Calculated properties

- decomposition of surface-bound CH$_3$CH$_2$OH to surface-bound CH$_2$CH$_2$OH and H on Ru(0001) with 11.8 coadsorbed F atoms per nm², 1.02 nm² cell: r2SCAN+rVV10//rev-vdW-DF2 (remark: not checked against measurements) reaction energy (each species adsorbed separately) 1.44 eV
- 4H-silicon carbide, B–Ge complex (BSi–GeSi), 4H polytype, charge 0, spin 1/2, on the hexagonal site of Si and the hexagonal site of Si, about C1 symmetry, nucleus: Si with 4 C at 1.86 to 1.89 Å, 1.86 Å from the atom with the most spin, the lower in isotropic coupling's size of 2 such: DD-PBE0 on HSE06 geometries net spin on the atom (in its Voronoi cell) 0.006 electrons
- ordered Hf$_{0.5}$Zr$_{0.5}$O$_2$ (Pc), Mg–W complex (MgHf–WHf), polar orthorhombic phase, Hf and Zr in alternate (001) planes, charge -2, spin 1, about C1 symmetry, nucleus: W with 7 O at 2.02 to 2.29 Å, part of the defect and with the most spin: DD-PBE0 on HSE06 geometries (remark: transition-metal guests' couplings missed their lab check; the orbital term is left out, and may be large; the isotropic part lacks core polarization) axial ¹⁸³W hyperfine coupling b (A∥ = a + 2b) 9.68 MHz
- COH* dissociation into OH* and C* on the Al/Ru-terminated RuAl(110) surface: rev-vdW-DF2 (remark: not checked against measurements) reaction energy (each species adsorbed separately) -0.46 eV
- monoclinic hafnium oxide (P2$_1$/c), N–Ta complex (NO–TaHf), on the O site with 4 Hf neighbours at a mean 2.20 Å, net spin 1 μB at charge +1 and 0 μB at charge 0, in a metastable form at charge +1: DD-r2SCAN (remark: one charge is never the lowest (negative U); such values missed their lab check) relaxation energy (charge +1, from the geometry of charge 0) 1.22 eV, Huang Rhys factor (charge +1, from the geometry of charge 0) 38, effective phonon energy (charge +1, along the +1/0 configuration coordinate) 27 meV, relaxation energy (charge 0, from the geometry of charge +1) 1.36 eV, Huang Rhys factor (charge 0, from the geometry of charge +1) 38, effective phonon energy (charge 0, along the +1/0 configuration coordinate) 31 meV
- reaction Zr(CH3O)(MeCp)2(CH3)* → Zr(MeCp)2(CH3)* + CH3O* on Si-terminated ZrSi2(021) (axes c < a < b): r2SCAN+rVV10//rev-vdW-DF2 (remark: the same calculation in rev-vdW-DF2 missed its lab check; an earlier saddle may be higher; only an estimate, as no saddle converged) activation barrier from the adsorbed reactant 0.77 eV, energy of the transition state relative to the gas-phase reactant -0.86 eV
- Nb4N3 (I4/mmm), Ta migration by the interstitial mechanism: RPBE on r2SCAN geometries (remark: not checked against measurements) migration barrier (within the (001) plane) 1.07 eV, upper bound on the migration barrier (in all three dimensions) 2.65 eV, solution energy at the highest saddle (against bulk Ta) 8.47 eV, energy of the true interstitial above the lowest form, where it takes a host atom's site 0.29 eV, migration barrier as a true interstitial, never resting on a host atom's site 2.37 eV
- surface reaction SiH$_2$I(ads) → SiHI(ads) + H(ads) on ScSi(010) with mixed Sc/Si termination (c < a < b): rev-vdW-DF2 (remark: this method missed its lab check; a bond is so stretched that an adsorbate may be little more than its pieces; the barrier may be far too high, as the path may not begin at the reactant's lowest pose; only an estimate, as no saddle converged; a reactant or product has no intact minimum) activation barrier from the adsorbed reactant 0.29 eV
- bare Si(111), with adatoms and rest atoms (2×2), one impact of a neutral 25 eV Ar atom, incident along the normal, on a line that passes 1.28 Å from Si 1.3 Å below the top and 1.35 Å from Si 1.8 Å below the top, slab at 0 K, at the moment of the greatest force on the projectile: RPBE on r2SCAN geometries (remark: not checked against measurements; one trajectory, not a mean) potential energy (relative to the slab at rest and the projectile far away) 10.23 eV
- SiH$_3$(NiPr$_2$) adsorbed on the bare (111) facet of Pd, coverage 0.95 per nm², intact: rev-vdW-DF2 (remark: the same calculation in r2SCAN+rVV10 missed its lab check; at best metastable, as a reacted form is lower in r2SCAN+rVV10) adsorption energy (negative if bound) -0.85 eV
- corundum (alumina), interstitial N (N$_\text{i}$), charge +3, no free-carrier scattering, 1e20 defects/cm³, averaged over directions: PBEsol (partly with r2SCAN force constants) + T-matrix and Boltzmann transport (remark: the same calculation in r2SCAN missed its lab check on dopants that give free carriers; the defect's scattering is probably a little low) reduction of the lattice thermal conductivity at 300 K 27 %, added thermal resistivity at 300 K 10 m K/kW
- gaseous GeCl3(dmp), name: trichloro(3-dimethylaminopropyl)germane: binary-encounter-Bethe (BEB) theory on G0W0 levels//ωB97X-D3(BJ) (remark: not checked against measurements) total electron-impact ionization cross section at 10 eV 0.0924 Å², total electron-impact ionization cross section at 12 eV 0.761 Å², total electron-impact ionization cross section at 15 eV 4.14 Å², total electron-impact ionization cross section at 20 eV 11.2 Å², total electron-impact ionization cross section at 30 eV 21.1 Å², total electron-impact ionization cross section at 50 eV 29.0 Å²
- amorphous oxide with a metal composition of In:Ga:Zn = 1:2:1, Zn atom (neighbours O at 1.87, 1.93 and 1.93 Å; nearest metal Ga at 3.13 Å; 2.02 Å from the defect) at an O vacancy with two H 2.4 and 2.7 Å away (charge +1; as H2; the missing O was bonded to 1 In, 1 Ga and 1 Zn; the metals nearest to the vacant site are Ga at 2.0 Å, Zn at 2.0 Å, In at 2.9 Å, Ga at 3.1 Å and Ga at 3.2 Å): LAK on r2SCAN geometries (remark: not checked against measurements; a learned potential made the glass; the isotropic part lacks core polarization; this form is never the stable one in HSE06) isotropic ⁶⁷Zn hyperfine coupling 69.6 MHz, principal ⁶⁷Zn hyperfine value (smallest in size) 61.9 MHz, principal ⁶⁷Zn hyperfine value (middle in size) 64.5 MHz, principal ⁶⁷Zn hyperfine value (largest in size) 82.4 MHz
- CH$_3$CH$_2$OH(ads) → CH$_3$CH$_2$O(ads) + H(ads) on Rh(111) at a PF$_3$ precoverage of 3.0 nm⁻², 1.01 nm² cell: optB88-vdW//rev-vdW-DF2 (remark: not checked against measurements) reaction energy (each species adsorbed separately) -0.14 eV
- β-Si$_3$N$_4$(10$\bar{1}$0) terminated with 4.5 NH$_2$ and 4.5 NH per nm², at an adsorbed HCl coverage of 1.5 per nm², 1.32 nm² cell: r2SCAN+rVV10 mean Bader charge (added H bonded to 1 N) 0.47 e, mean H-N bond length (added H bonded to 1 N) 1.030 Å
- InP (F-43m) with 6.25% of the In atoms replaced by Ca (1.2×10²¹ cm⁻³), periodic array of neutral dopants, at the undoped r2SCAN+rVV10 lattice, no spin-orbit coupling: HSE06 on r2SCAN geometries (remark: not checked against measurements) dopant scattering potential for holes (rms matrix element times cell volume, between states 0.76 Å⁻¹ apart and 0.25 eV from the band edge) 34 eV Å³
- Al(C$_2$H$_5$)$_3$* on acac-precovered Al$_3$Sc(111) (mixed Al–Sc termination, 2.5 acac ligands/nm²), 2.03 nm² cell, acac: acetylacetonate: RPBE//rev-vdW-DF2 (remark: the same calculation in rev-vdW-DF2 missed its lab check on clean surfaces) adsorption energy (negative if bound) 1.12 eV
- α-cristobalite SiO$_2$(101) with a single-silanol density of 4.9 nm⁻², band of the O-H stretch of hydrogen-bonded OH bonded to Si (one mode per cell) at the reacting site after the step O-HfCl3* + MeNH2 → O-HfCl2(NHMe)* + HCl (earlier: HfCl4 binds at O-H and loses Cl as HCl), 1.6 nm² cell: rev-vdW-DF2 (remark: such values missed their lab check in r2SCAN+rVV10; the product may have lower forms) harmonic wavenumber 2953 cm-1
- alpha-gallium nitride, Be–Mg complex (BeGa–MgGa), net spin 1 μB at charge -1 and 0 μB at charge -2: HSE06 (remark: the pair isn't bound at some charges; from an extrapolated curve; such values missed their lab check) relaxation energy (charge -1, from the geometry of charge -2) 0.49 eV, Huang Rhys factor (charge -1, from the geometry of charge -2) 10
- germanium (Fd$\bar{3}$m), ordered alloy formed by replacing 1 out of every 16 Ge atoms with In, neutral Ge15In cell of symmetry F-43m, in shear on (111) along [11-2], other stresses relaxed: r2SCAN strain energy (at 1.4% shear strain) 0.4 meV/atom, strain energy (at 3.5% shear strain) 2.7 meV/atom, strain energy (at 7% shear strain) 11.0 meV/atom, strain energy (at 10.5% shear strain) 24.8 meV/atom, strain energy (at 14% shear strain) 43.4 meV/atom, strain energy (at 17.5% shear strain) 66.4 meV/atom
- the reaction CoH(PF3)4* → CoH(PF3)3* + PF3* on Si-terminated CoSi2(111) precovered with 5.4 Cl per nm², 1.49 nm² cell: harmonic transition-state theory on r2SCAN+rVV10//rev-vdW-DF2 (remark: the same calculation in rev-vdW-DF2 missed its lab check on clean surfaces' barriers; the barrier may be too high, as the path starts above the reactants' lowest state; only an estimate, as no saddle converged; may be too fast, as any rise to the separated fragments isn't counted) log10 of the forward rate constant in s⁻¹ (200 °C) -11.2, log10 of the forward rate constant in s⁻¹ (300 °C) -7.0, log10 of the forward rate constant in s⁻¹ (400 °C) -4.0, log10 of the reaction probability per collision from the gas (300 °C, if the layer doesn't block it) -17.6
- Th diffusion along the Ir(111)/Ta-terminated WC-type TaN(0001) coincidence interface, matched at 16:13 surface cells, rotated by 13.9°, TaN strained by 2.7% and 2.7%: RPBE (remark: the same calculation in r2SCAN missed its lab check; an idealized interface) segregation energy from its most stable site in bulk Ir (negative if bound) -0.63 eV
- interstitial C at the Si-terminated CoSi$_2$(111) ∥ Ta-terminated WC-prototype TaN(0001) coincidence interface, one solute atom per 0.86 nm², matched at 7:12 surface cells, rotated by 10.9°, TaN strained by -2.2% and -2.2%: PBEsol (remark: the same calculation in r2SCAN missed its lab check; an idealized interface, with no sites tried inside the TaN; it's nearly two separate defects in one place; the conductor would break within itself first) Rice-Wang change in the work of separation per solute atom (negative if embrittling) (solute on the CoSi2 fracture surface) 0.70 eV
- amorphous In-Ga-Zn oxide (In:Ga:Zn = 3:1:2), O atom (bonded to 1 In and 2 Zn; 1.46 Å from the defect) at interstitial H (charge -1; as a hydroxyl; nearest metals Ga at 2.3 Å, Zn at 2.5 Å, In at 2.6 Å, In at 2.8 Å and Zn at 2.8 Å): LAK on r2SCAN geometries (remark: such values missed their lab check; a learned potential made the glass; it may ionize in a larger cell; metals trap two of the electrons, and in HSE06 such forms are almost never as stable as charge +1) quadrupole coupling C_Q of ¹⁷O 2.55 MHz